Computed values

[LAK on r²SCAN geometries] amorphous indium-gallium oxide (2:1 In:Ga), O atom (bonded to 2 In and 1 Ga; to 3 In and 1 Ga without the defect; 2.88 Å from the defect) at an O vacancy holding two H (charge 0; as two H on metals; the missing O was bonded to 2 In and 1 Ga; nearest metals Ga at 1.9 Å, In at 2.0 Å, In at 2.1 Å, In at 3.4 Å and In at 3.8 Å) (remark: such values missed their lab check; a learned potential made the glass; the structure isn't a minimum in HSE06; includes a lasting rearrangement of the glass): quadrupole coupling C_Q of ¹⁷O = 4.50 MHz
[r²SCAN] a-In–Ga–Zn–O with cation ratio In:Ga:Zn = 1:3:2, O atom (bonded to 1 In, 1 Ga and 2 Zn; 3.38 Å from the defect) at an O vacancy holding one H (charge -1; as H on metal; the missing O was bonded to 2 Ga and 1 Zn; nearest metals Ga at 1.6 Å, Zn at 1.7 Å, Ga at 1.9 Å, Ga at 2.9 Å and Zn at 3.4 Å) (remark: such values missed their lab check; a learned potential made the glass; it may ionize in a larger cell; metals trap two of the electrons, and in HSE06 such forms are almost never as stable as charge +1; the sign means little, as η is near 1): quadrupole coupling C_Q of ¹⁷O = -2.84 MHz, field-gradient asymmetry η = 0.91
[r²SCAN] a-In–Ga–Zn–O with cation ratio In:Ga:Zn = 3:2:1, O atom (bonded to 1 In and 2 Ga; 3.90 Å from the defect) at interstitial H (charge +1; as a hydroxyl; nearest metals Zn at 2.4 Å, In at 2.6 Å, Zn at 2.8 Å, Ga at 3.2 Å and Ga at 3.4 Å) (remark: such values missed their lab check; a learned potential made the glass): quadrupole coupling C_Q of ¹⁷O = 4.73 MHz, field-gradient asymmetry η = 0.59
[LAK on r²SCAN geometries] low-density a-InGaZnO₄ (ρ = 4.75 g/cm³), O atom (bonded to 1 In, 2 Ga and 1 Zn; 2.88 Å from the defect) at an O vacancy with one H 4.1 Å away (charge +1; as H on metal; the missing O was bonded to 2 Ga and 1 Zn; the metals nearest to the vacant site are Zn at 2.0 Å, Ga at 2.5 Å, Ga at 3.3 Å, In at 3.6 Å and In at 3.7 Å) (remark: such values missed their lab check; a learned potential made the glass; includes a lasting rearrangement of the glass): quadrupole coupling C_Q of ¹⁷O = 1.09 MHz
[HSE06 on r²SCAN geometries] a-In–Ga–Zn–O with cation ratio In:Ga:Zn = 2:1:2, O atom (bonded to 2 In and 2 Zn; 3.07 Å from the defect) at an O vacancy with one H 3.5 Å away (charge -1; as H on metal; the missing O was bonded to 1 In, 1 Ga and 1 Zn; the metals nearest to the vacant site are Zn at 1.7 Å, In at 1.9 Å, In at 2.4 Å, Zn at 3.3 Å and In at 3.4 Å) (remark: such values missed their lab check; a learned potential made the glass; it may ionize in a larger cell; metals trap two of the electrons, and in HSE06 such forms are almost never as stable as charge +1): quadrupole coupling C_Q of ¹⁷O = -1.96 MHz
[LAK on r²SCAN geometries] amorphous gallium-zinc oxide (1:2 Ga:Zn), O atom (bonded to 2 Ga and 1 Zn; 2.99 Å from the defect) at interstitial H (charge -1; as H on metal; nearest metals Zn at 1.6 Å, Zn at 1.7 Å, Ga at 2.7 Å, Zn at 3.0 Å and Ga at 3.5 Å) (remark: such values missed their lab check; a learned potential made the glass; usually not the lowest form at this charge; includes a lasting rearrangement of the glass): quadrupole coupling C_Q of ¹⁷O = 4.83 MHz
[r²SCAN] amorphous In-Ga oxide (In:Ga = 1:5), O atom (bonded to 1 In and 2 Ga; 3.63 Å from the defect) at an O vacancy holding one H (charge -1; as H on metal; the missing O was bonded to 1 In and 2 Ga; nearest metals Ga at 1.3 Å, Ga at 1.8 Å, In at 2.4 Å, Ga at 3.1 Å and Ga at 3.6 Å) (remark: such values missed their lab check; a learned potential made the glass; the structure isn't a minimum in HSE06; it may ionize in a larger cell; metals trap two of the electrons, and in HSE06 such forms are almost never as stable as charge +1): quadrupole coupling C_Q of ¹⁷O = 4.76 MHz, field-gradient asymmetry η = 0.41
[HSE06 on r²SCAN geometries] amorphous indium-zinc oxide (2:1 In:Zn), O atom (bonded to 4 In; 3.77 Å from the defect) at an O vacancy holding one H (charge +1; as H on metal; the missing O was bonded to 1 In and 2 Zn; nearest metals Zn at 1.9 Å, In at 1.9 Å, Zn at 2.4 Å, In at 3.4 Å and In at 3.5 Å) (remark: such values missed their lab check; a learned potential made the glass): quadrupole coupling C_Q of ¹⁷O = -2.74 MHz
[r²SCAN] a-In–Ga–Zn–O with cation ratio In:Ga:Zn = 2:1:3, O atom (bonded to 2 In and 2 Zn; 3.08 Å from the defect) at an O vacancy holding one H (charge -1; as H on metal; the missing O was bonded to 2 In and 1 Ga; nearest metals In at 1.9 Å, Ga at 1.9 Å, In at 2.4 Å, Zn at 2.6 Å and Zn at 3.3 Å) (remark: such values missed their lab check; a learned potential made the glass; it may ionize in a larger cell; metals trap two of the electrons, and in HSE06 such forms are almost never as stable as charge +1): quadrupole coupling C_Q of ¹⁷O = 2.77 MHz, field-gradient asymmetry η = 0.21
[HSE06 on r²SCAN geometries] amorphous In-Zn oxide (In:Zn = 5:1), O atom (bonded to 3 In; 3.91 Å from the defect) at interstitial H (charge -1; as a hydroxyl; nearest metals In at 2.7 Å, In at 2.7 Å, In at 2.9 Å, In at 3.3 Å and In at 3.3 Å) (remark: such values missed their lab check; a learned potential made the glass; metals trap two of the electrons, and in HSE06 such forms are almost never as stable as charge +1; includes a lasting rearrangement of the glass): quadrupole coupling C_Q of ¹⁷O = 5.44 MHz
[r²SCAN with semicore states] amorphous gallium-zinc oxide (1:5 Ga:Zn), O atom (bonded to 4 Zn at 1.92 to 2.04 Å), defect-free, quenched sample 5 (remark: such values missed their lab check; a learned potential made the glass): quadrupole coupling C_Q of ¹⁷O = 2.95 MHz
[r²SCAN] a-In–Ga–Zn–O with cation ratio In:Ga:Zn = 1:4:1, O atom (bonded to 1 In and 2 Ga; 3.68 Å from the defect) at interstitial H (charge -1; as H on metal; nearest metals Ga at 1.6 Å, Zn at 1.8 Å, Ga at 2.8 Å, Ga at 2.9 Å and Ga at 3.0 Å) (remark: such values missed their lab check; a learned potential made the glass; usually not the lowest form at this charge): quadrupole coupling C_Q of ¹⁷O = 5.73 MHz, field-gradient asymmetry η = 0.44
[HSE06 on r²SCAN geometries] amorphous indium-zinc oxide (1:3 In:Zn), O atom (bonded to 2 In and 2 Zn; 2.83 Å from the defect) at an O vacancy (charge 0; the missing O was bonded to 2 In and 2 Zn; nearest metals In at 1.5 Å, In at 2.0 Å, Zn at 2.5 Å, Zn at 2.9 Å and Zn at 3.0 Å) (remark: such values missed their lab check; a learned potential made the glass; includes a lasting rearrangement of the glass): quadrupole coupling C_Q of ¹⁷O = -3.44 MHz
[r²SCAN with semicore states] amorphous indium-zinc oxide (1:2 In:Zn), O atom (bonded to 1 In and 3 Zn at 1.95 to 2.27 Å), defect-free, quenched sample 3 (remark: such values missed their lab check; a learned potential made the glass): quadrupole coupling C_Q of ¹⁷O = -2.40 MHz
[LAK on r²SCAN geometries] amorphous indium-zinc oxide (1:1 In:Zn), O atom (bonded to 1 In and 3 Zn; 3.14 Å from the defect) at an O vacancy (charge +2; the missing O was bonded to 2 In and 2 Zn; nearest metals Zn at 2.4 Å, In at 2.5 Å, Zn at 2.7 Å, In at 2.8 Å and Zn at 2.9 Å) (remark: such values missed their lab check; a learned potential made the glass): quadrupole coupling C_Q of ¹⁷O = -2.47 MHz
[LAK on r²SCAN geometries] amorphous indium-gallium oxide (1:2 In:Ga), O atom (bonded to 1 In and 2 Ga at 1.85 to 2.13 Å), defect-free, quenched sample 6 (remark: such values missed their lab check; a learned potential made the glass): quadrupole coupling C_Q of ¹⁷O = 4.53 MHz
[LAK on r²SCAN geometries] amorphous indium-zinc oxide (1:5 In:Zn), O atom (bonded to 4 Zn; 3.30 Å from the defect) at interstitial H (charge +1; as a hydroxyl; nearest metals Zn at 2.3 Å, Zn at 2.4 Å, Zn at 2.6 Å, Zn at 2.7 Å and Zn at 2.8 Å) (remark: such values missed their lab check; a learned potential made the glass; includes a lasting rearrangement of the glass): quadrupole coupling C_Q of ¹⁷O = -2.15 MHz
[HSE06 on r²SCAN geometries] amorphous indium-gallium oxide (3:1 In:Ga), O atom (bonded to 3 In and 1 Ga; 3.71 Å from the defect) at interstitial H (charge -1; as a hydroxyl; nearest metals In at 2.5 Å, In at 2.5 Å, In at 2.6 Å, In at 2.8 Å and In at 3.2 Å) (remark: such values missed their lab check; a learned potential made the glass; metals trap two of the electrons, and in HSE06 such forms are almost never as stable as charge +1; includes a lasting rearrangement of the glass): quadrupole coupling C_Q of ¹⁷O = 3.65 MHz
[HSE06 on r²SCAN geometries] a-In–Ga–Zn–O with cation ratio In:Ga:Zn = 3:1:1, O atom (bonded to 2 In and 2 Zn; to 2 In and 1 Zn without the defect; 2.63 Å from the defect) at an O vacancy holding one H (charge -1; as H on metal; the missing O was bonded to 2 In and 2 Zn; nearest metals Zn at 1.7 Å, In at 2.2 Å, Zn at 2.3 Å, In at 2.6 Å and Zn at 3.7 Å) (remark: such values missed their lab check; a learned potential made the glass; it may ionize in a larger cell; metals trap two of the electrons, and in HSE06 such forms are almost never as stable as charge +1): quadrupole coupling C_Q of ¹⁷O = 2.86 MHz
[LAK on r²SCAN geometries] amorphous Ga-Zn oxide (Ga:Zn = 5:1), O atom (bonded to 3 Ga at 1.84 to 2.10 Å), defect-free, quenched sample 7 (remark: such values missed their lab check; a learned potential made the glass): quadrupole coupling C_Q of ¹⁷O = 6.13 MHz
[HSE06 on r²SCAN geometries] a-In–Ga–Zn–O with cation ratio In:Ga:Zn = 10:1:1, O atom (bonded to 3 In and 1 Zn; 3.51 Å from the defect) at interstitial H (charge -1; as a hydroxyl; nearest metals Ga at 2.7 Å, Zn at 2.7 Å, In at 2.8 Å, In at 3.0 Å and In at 3.2 Å) (remark: such values missed their lab check; a learned potential made the glass; it may ionize in a larger cell; metals trap two of the electrons, and in HSE06 such forms are almost never as stable as charge +1; includes a lasting rearrangement of the glass): quadrupole coupling C_Q of ¹⁷O = -1.53 MHz
[r²SCAN with semicore states] a-In–Ga–Zn–O with cation ratio In:Ga:Zn = 1:3:6, O atom (bonded to 2 Ga and 1 Zn at 1.84 to 1.97 Å), defect-free, quenched sample 7 (remark: such values missed their lab check; a learned potential made the glass): quadrupole coupling C_Q of ¹⁷O = 5.33 MHz
[LAK on r²SCAN geometries] amorphous In-Ga-Zn oxide (In:Ga:Zn = 1:2:1), O atom (bonded to 3 In and 1 Ga; 3.71 Å from the defect) at an O vacancy with one H 3.9 Å away (charge -1; as H on metal; the missing O was bonded to 1 In and 2 Ga; the metals nearest to the vacant site are In at 1.4 Å, Ga at 1.7 Å, Zn at 2.2 Å, Ga at 2.8 Å and Zn at 3.6 Å) (remark: such values missed their lab check; a learned potential made the glass; metals trap two of the electrons, and in HSE06 such forms are almost never as stable as charge +1; the sign means little, as η is near 1): quadrupole coupling C_Q of ¹⁷O = 2.13 MHz
[LAK on r²SCAN geometries] amorphous In-Ga-Zn oxide (In:Ga:Zn = 5:1:3), O atom (bonded to 3 In and 1 Zn; 2.68 Å from the defect) at an O vacancy holding one H (charge -1; as H on metal; the missing O was bonded to 2 In, 1 Ga and 1 Zn; nearest metals Ga at 1.8 Å, In at 2.1 Å, In at 2.2 Å, Zn at 2.2 Å and In at 3.5 Å) (remark: such values missed their lab check; a learned potential made the glass; it may ionize in a larger cell; metals trap two of the electrons, and in HSE06 such forms are almost never as stable as charge +1): quadrupole coupling C_Q of ¹⁷O = -3.74 MHz